Calculated properties

| crystal | symmetry | system | theory | result |
|---|---|---|---|---|
| Ti5Co6Cu | Immm | -1.5% uniaxial strain along [001] | MACE-MPA-0 (machine-learned potential) | energy relative to the unstrained cell 1.223 meV/atom; uniaxial stress, positive in tension -2.014 GPa |
| orthorhombic Re₃Pt₅ | Cmmm | - | HSE06 | calculated band gap 0.00 eV |